unsupported (112) nanosheet comprising 3 cationic layers of t-ZrO2 (P42/nmc), hkl relative to a 3.6 Å × 3.6 Å × 5.2 Å cell, unpassivated, symmetry enforced by HSE06 on r2SCAN+rVV10 geometries (remark: not checked against measurements; keeps its phase only while its symmetry is held) => specific surface energy (mean of both faces) 1.69 J m⁻², energy with respect to the bulk monoclinic (P21/c) phase 1398.5 meV per cation, magnitude of the vacuum-level step across the film 0.00 eV
ruthenium aluminide [Pm-3m, No. 221], (2 -1 1) surface, unreconstructed, vicinal to Al-ended (100), second lowest-energy edge termination in PBEsol at midway chemical potentials, whose least coordinated atom is Al with 4 neighbours, with 1 more Al atom per period than the crystal and its terraces would have by RPBE on rescaled PBEsol geometries (remark: not checked against measurements) => specific surface energy (chemical potentials midway between the pure elements' limits) 2.19 J m⁻²